Calculated properties

At the RPBE//r²SCAN+rVV10 level, the etch step (*O)3SnF + HF(g) + H2O(g) → (*O)2SnF2···*OH + H2O(g) (HF adding across the Sn-O back bond, with H2O as the proton's relay; Sn in place of the reacting Si atom) on α-cristobalite SiO₂(101) slab terminated by 4.9 single Si–OH groups per nm² of surface (cell area 1.63 nm²) (remark: r2SCAN+rVV10 missed its lab check on barriers; no saddle was found; the barrier from the intact adsorbed state is unknown) shows an overall activation barrier including desorption (largest uphill energy difference from any state to a later one) of 0.39 eV.